| Formula | Case | Theory | Remark | Result |
|---|---|---|---|---|
| CH3CH(CH3)OH* dissociation to CH3CH(CH2)OH* + H* on PF3/Mo(110) with 3.6 PF3 species/nm² | slab area 1.12 × 10⁻¹⁴ cm² per cell | harmonic transition-state theory on optB88-vdW//rev-vdW-DF2 | the same calculation in rev-vdW-DF2 missed its lab check on clean surfaces' barriers; may be too fast, as any rise to the separated fragments isn't counted | log10 of the forward rate constant in s⁻¹ (200 °C) 6.1; log10 of the forward rate constant in s⁻¹ (300 °C) 7.2; log10 of the forward rate constant in s⁻¹ (400 °C) 8.0 |
| tetragonal (P42/nmc) ZrO2 with Si on 3.12% of the cation sites and Ti on 3.12% of the cation sites | stress-free, one quasi-random Zr30SiTiO64 cell | r²SCAN+rVV10 | - | volume per cation site 33.47 Å³ |